Calculated properties

[LAK on r2SCAN geometries] amorphous InGaZnO4 of low density (5.24 g/cm³), O atom (of a hydroxyl; neighbours Zn at 1.97 Å (which has 4 O), In at 2.22 Å (5 O), In at 2.46 Å (3 O); H at 0.975 Å; 0.97 Å from the defect) at interstitial H (charge -1; as a hydroxyl; nearest metals Zn at 2.5 Å, In at 2.5 Å, In at 2.6 Å, Zn at 2.6 Å and In at 3.6 Å) (remark: such values missed their lab check; a learned potential made the glass; metals trap two of the electrons, and in HSE06 such forms are almost never as stable as charge +1; includes a lasting rearrangement of the glass): electric quadrupole coupling constant C_Q of the O-17 nucleus = -5.38 MHz, asymmetry parameter η of the electric field gradient tensor = 0.69